{"formula": "β-ZrF4(100) with one additional formula unit of ZrF4", "case": "ligand transfer F* + TiCl4 → Cl* + TiFCl3, which hands Cl to the added Zr atom (originally bonded to 6 F), periodic surface cell, 1.54 nm² in area", "xc": "r2SCAN+rVV10", "remark": "not checked against measurements", "adsorption energy before reaction (negative if bound) [eV]": -1.16, "reaction energy from the separated reactants to the separated products [eV]": 0.06, "reaction energy from the separated reactants to the adsorbed products, before desorption [eV]": -0.97, "E_des(product) [eV]": 1.04}
{"formula": "hexagonal lanthanum sesquioxide", "sg": "P-3m1, trigonal", "case": "aluminum dopant on a lanthanum site, net spin moment: 0 μB for charge 0, 1 μB for charge -1", "xc": "HSE06 hybrid DFT", "remark": "depends on the cell's size; the host also self-traps holes; such values missed their lab check", "photoluminescence linewidth at 0 K for recombination of a valence-band hole with the defect in charge state -1 [eV]": 0.47}
{"formula": "NH2 on clean Cu(100)", "case": "adsorbed without dissociation, 0.99/nm²", "xc": "vdW-DF2", "remark": "the same calculation in r2SCAN+rVV10 missed its lab check", "adsorption energy E_ads (negative = exothermic) [eV]": -2.41}
{"formula": "dissociative electron attachment to gas-phase ReO2(NH2) yielding ReO(NH2)⁻ + O", "xc": "B2GP-PLYP-D3(BJ)//ωB97X-D3(BJ)", "remark": "not checked against measurements; a ground state's spin is unsure", "thermochemical threshold E_th(0 K) [eV]": 6.02}
{"formula": "free-standing ZrO2 slab (parent phase: antipolar orthorhombic Pbca, orientation: (100), cation layers: 6)", "case": "4 adsorbed H2O per face per 27 Å² surface unit cell, indices based on a 10.1 × 5.3 × 5.1 Å unit cell", "xc": "r2SCAN+rVV10", "remark": "the same calculation in HSE06 missed its lab check; some molecules are loosely bound and turn easily; sensitive to the arrangement of H; the k-mesh can miss a band edge", "ionization energy (IE) from the bulk VBM to the mean vacuum level of the two faces [eV]": 7.94}
{"formula": "Ge-H scission by HF (aq., GeH(SiH3)F-H cluster for SiGe)", "case": "with 3 extra explicit water molecules and 1 M etchant, via an associative route", "xc": "r2SCAN-D4/SMD//B3LYP-D4", "remark": "this method missed its lab check; in ωB97M-V/SMD it lies below a neighboring minimum, so is no barrier from that side", "first transition-state Gibbs energy referenced to infinitely separated reactants (germanium–fluorine bond formation and 2 hydrogen transfers, 25 °C) [kJ/mol]": 27.1}
{"formula": "a free-standing (010) film of 6 cation layers cut from polar orthorhombic (Pca21) Hf0.5Zr0.5O2", "case": "polar axis c, Hf and Zr in alternate planes, with 4 H2O taken up on each face per 27 Å² cell", "xc": "HSE06 on r2SCAN+rVV10 geometries", "remark": "not checked against measurements; some molecules are loosely bound and turn easily; sensitive to the arrangement of H; the k-mesh can miss a band edge", "ionisation energy (mean of both faces) [eV]": 8.62, "E_vac − E_CBM averaged over both faces [eV]": 2.88, "theoretical band-gap energy (counting any surface states) [eV]": 5.73}
{"formula": "β-Si3N4(0001) (NH2: 6.0 nm⁻², NH: 6.0 nm⁻²)", "case": "band of the N-H stretch of NH bonded to two Si (the higher in wavenumber of 2 such; one mode per cell) at the reacting site after the step N-H* + Hf(OMe)4 → N-Hf(OMe)3* + MeOH, computational cell 1.5 nm² in area", "xc": "r2SCAN+rVV10", "remark": "such values missed their lab check in r2SCAN+rVV10; the product may have lower forms", "harmonic wavenumber [cm^-1]": 3510, "Morse-estimated fundamental ν_01 [cm^-1]": 3351, "harmonic freq. (deuterated, H → D) [cm^-1]": 2564}
{"formula": "amorphous Ga-Zn oxide (Ga:Zn = 5:1)", "case": "Zn atom (bonded to 4 O; 3.25 Å from the defect) at interstitial H (charge -1; as H on metal; nearest metals Ga at 1.6 Å, Ga at 2.1 Å, Ga at 3.0 Å, Ga at 3.1 Å and Zn at 3.3 Å)", "xc": "r2SCAN meta-GGA", "remark": "such values missed their lab check; a learned potential made the glass; usually not the lowest form at this charge; includes a lasting rearrangement of the glass", "⁶⁷Zn quadrupole coupling C_Q (eQV_zz/h) [MHz]": -28.9, "quadrupolar asymmetry parameter η_Q": 0.66}
{"formula": "Cs2In3", "sg": "I4/mmm, tetragonal", "case": "at the r2SCAN equilibrium geometry", "xc": "r2SCAN + SOC + Boltzmann transport with a constant mean free path", "remark": "not checked against measurements; its Fermi surface is small, so slight doping could change this greatly; it has a gap, or nearly one, in some functional, so may be no metal", "orbital contribution to the transverse MR ratio (3-axis avg., B·λ = 100 T·nm) [%]": 8.7, "orbital contribution to the transverse MR ratio (3-axis avg., B·λ = 1000 T·nm) [%]": 390, "longitudinal orbital MR (three-axis average, field × mean free path = 100 T nm) [%]": 1.8, "longitudinal orbital MR (three-axis average, field × mean free path = 1000 T nm) [%]": 14}
{"formula": "the reaction SiH3OC(CH3)(CHC(CH3)(O))* → acac* + SiH3* on Si-terminated NiSi2(111)", "case": "acac: acetylacetonate", "xc": "harmonic transition-state theory on RPBE//rev-vdW-DF2", "log10 k_b (s⁻¹ per site, unit coverages) at 300 °C": 2.5, "log10 of the reaction probability per incident gas molecule at 300 °C": -9.3}
{"formula": "3C-carborundum", "case": "chromium dopant on a carbon site, charge state +1, 3 unpaired electrons, off-site Cr resembling a vacancy-interstitial pair, free-carrier scattering neglected", "xc": "r2SCAN + T-matrix and Boltzmann transport", "remark": "this method missed its lab check on dopants that give free carriers; the defect's scattering is probably a little low; leaves out scattering by the defect's spin or reorientation; may not be converged in the phonon mesh", "defect density threshold for 10% suppression of κ_ph at T = 300 K [cm^-3]": 2.2e+18, "defect density threshold for 50% suppression of κ_ph at T = 300 K [cm^-3]": 3.9e+19}